Calculated properties

| Formula | Space group | System | Functional | Remark | Result |
|---|---|---|---|---|---|
| 4H-SiC(0001) slab with every top-layer silicon atom terminated by one OH group | - | reaction Mo(CO)6 → Mo(CO)5* + CO, 0.98 nm² supercell | r2SCAN+rVV10 | not checked against measurements; on the hexagonally stacked one of this polytype's two terraces | reaction energy (from the separated reactants to the adsorbed products) 0.51 eV; reaction energy (from the separated reactants to the separated products) 0.68 eV; desorption energy of the gaseous product 0.17 eV |
| gas-phase dissociative electron attachment e⁻ + GaMe2(NC4H8) → GaMe(NC4H8) + CH3⁻ | - | ligand: pyrrolidino | B2GP-PLYP-D3(BJ)//ωB97X-D3(BJ) | not checked against measurements | thermochemical threshold energy at 0 K 3.28 eV |
| loss of one Br atom from adsorbed MoO₂Br₂ to the Mo(110) surface, leaving MoO₂Br* and Br*, at a bromine precoverage of 3.6 atoms per nm² | - | surface cell area 1.12 nm² | harmonic transition-state theory on optB88-vdW//rev-vdW-DF2 | the same calculation in rev-vdW-DF2 missed its lab check on clean surfaces' barriers; the saddle has no imaginary mode on a rigid slab; the layer rearranges into a higher form than its reference, and a lower one may exist; may be too fast, as any rise to the separated fragments isn't counted | log10 of the reaction probability per collision from the gas (300 °C, if the layer doesn't block it) 0.0 |
| atomic Cl adsorbed on Pt(111), with a quarter layer of O in fcc hollows (2×2) | - | coverage 0.94 per nm² | r2SCAN+rVV10 | not checked against measurements; the program warned about an electronic state | adsorption energy (negative if bound) -2.67 eV; adsorption energy (against half a free Cl2 molecule) -1.36 eV |
| bond-breaking step that turns adsorbed CH₃CH into adsorbed CH₃C plus hydrogen adatom on N/Ti-terminated TiN(100) | - | - | rev-vdW-DF2 | - | C-H distance in the transition state (breaking bond) 2.04 Å; magnitude of the transition state's imaginary frequency (rigid slab) 358 cm-1; net Bader charge on the adsorbate in the transition state -0.36 e; zero-point correction to the forward barrier -0.16 eV |
| single Ta atom on freestanding 1H-MoTe₂ monolayer with one Te vacancy in the top Te layer | - | - | HSE06+rVV10 on r2SCAN+rVV10 geometries | the same calculation in r2SCAN+rVV10 missed its lab check | binding energy (at its deepest site, against the free atom, positive if bound) 7.65 eV; energy relative to the free atom (at the transition state for passing through) -5.84 eV; energy relative to an adatom on the pristine sheet (at its deepest site) -5.23 eV; energy relative to an adatom on the pristine sheet (at the transition state for passing through) -3.43 eV |
| 2H-WSe2 | P63/mmc | Cl on Se's site next to Cl on Se's site, 2H polytype, at the measured lattice, charge 0, atom: W with 2 Cl at 2.52 to 2.53 Å, 4 Se at 2.55 Å and 2 W at 2.92 Å, 2.5 Å from the defect | PBEsol ΔSCF on r2SCAN geometries | such values missed their lab check, which had only other elements | core-level W 4f binding-energy shift (relative to the perfect crystal) 0.29 eV |
| hexagonal InRhY | P6̄2m | r2SCAN-relaxed structure | r2SCAN + SOC + Boltzmann transport with a constant mean free path | not checked against measurements | transverse orbital magnetoresistance Δρ/ρ (averaged over three axes, with field times mean free path at 100 T nm) 3.1 %; transverse orbital magnetoresistance Δρ/ρ (averaged over three axes, with field times mean free path at 1000 T nm) 55 %; longitudinal orbital magnetoresistance Δρ/ρ (averaged over three axes, with field times mean free path at 100 T nm) 1.8 %; longitudinal orbital magnetoresistance Δρ/ρ (averaged over three axes, with field times mean free path at 1000 T nm) 29 % |
| gas-phase protolysis Rh(acac)(cod) + HI → Rh(cod)I + Hacac | - | Hacac: acetylacetone (enol), acac: acetylacetonate, cod: 1,5-cyclooctadiene | ωB97X-D3(BJ) | - | Rh-I distance (new bond in the first product) 2.56 Å; Rh-I Mayer bond order (new bond in the first product) 0.90; Hirshfeld charge on the Rh in the first product 0.31 e; H-O distance (new bond in the second product) 1.01 Å; H-O Mayer bond order (new bond in the second product) 0.86 |
| bare (0001) face of ruthenium | - | reaction [C6H5N]H* + SiH(NMe2)3 → [C6H5N]SiH(NMe2)2* + HNMe2 (SiH(NMe2)3 = tris(dimethylamino)silane) at a full inhibitor layer of aniline (bound by aniline → C6H6N* + ½ H2; 1.9 per nm²), 1.57 nm² supercell | r2SCAN+rVV10 | - | Bader charge of the reacting H atom at the transition state 0.48 e; Bader charge of the reacting Si atom at the transition state 3.08 e |
| α-cristobalite SiO2(101) with 4.9 single silanols per nm² | - | etch step (*O)2HfF2 + HF(g) → (*O)HfF3 + *OH (HF breaking the Hf-O back bond; once the site has reacted with 1 HF; Hf in place of the reacting Si atom; the site also has a dative bond to *OH), 1.63 nm² cell | r2SCAN+rVV10 | - | calculated gap of the thin slab with its surface states (before the step) 6.49 eV; calculated gap of the thin slab with its surface states (with the products adsorbed) 6.33 eV |
| β-Si₃N₄ (0001) surface without adsorbates | - | N atom (in C9H24HfN3; bonded to 2 C and Hf) of the adsorbed product of the step Hf(NEtMe)4 → Hf(NEtMe)3* + NEtMe*, coverage 0.67 × 10¹⁴ cm⁻² | r2SCAN+rVV10 | the surface is metastable, as it has a lower form; the product may have lower forms | bond length N-C 1.45 Å; bond length N-Hf 2.02 Å; height above the adsorbate-free surface's top heavy atom 3.2 Å |
| slab model of the orthorhombic Pbcn HfO₂ (100) surface (free-standing, 6 cation layers) | - | Miller indices referred to a 4.9 × 5.7 × 5.2 Å cell, 1 H₂O adsorbed per 30 Å² surface cell on each side | r2SCAN on r2SCAN+rVV10 geometries | not checked against measurements | energy relative to the bulk monoclinic (P21/c) phase and free H2O at 0 K 390.0 meV per cation; energy of the crystal that it was cut from relative to the bulk monoclinic (P21/c) phase 92.7 meV per cation |
| bare α-Al2O3(0001) | - | surface Al atom (bonded to 3 O, and to C of the adsorbate; 0.6 Å above the adsorbate-free surface's top heavy atom) beside reacted AlHMe2 (split into CH3Al (on O), H (on Al) and CH3 (on Al)), coverage 0.73 per nm² | r2SCAN+rVV10 | other products may be lower | shortest bond length Al-O 1.73 Å; longest bond length Al-O 1.88 Å; bond length Al-C (to the adsorbate) 1.95 Å |
| clean (010)-oriented NiSi surface (Pnma convention, b shorter than a and c) | - | surface Ni atom (bonded to 4 Si, and to O of the adsorbate; 0.1 Å above the adsorbate-free surface's top heavy atom) beside intact adsorbed HCOOH, coverage 0.89 × 10¹⁴ cm⁻² | r2SCAN ΔSCF on r2SCAN+rVV10 geometries | its lab check passed, but had no case like this; the thin slab distorts; the surface is metastable, as it has a lower form | core-level Ni 2p3/2 binding-energy shift (relative to the substrate's own line) -0.98 eV; initial-state part of the Ni 2p3/2 shift (relative to the substrate's own line) -0.91 eV; final-state (screening) part of the Ni 2p3/2 shift (relative to the substrate's own line) -0.07 eV |
| the reaction Mo(NH2)I* → Mo(NH2)* + I* on Mo/N-terminated β-Mo2N(001) | - | - | rev-vdW-DF2 | - | Mo-I distance in the transition state (breaking bond) 3.69 Å; magnitude of the transition state's imaginary frequency (rigid slab) 19 cm-1; net Bader charge on the adsorbate in the transition state -0.54 e; zero-point correction to the forward barrier -0.01 eV |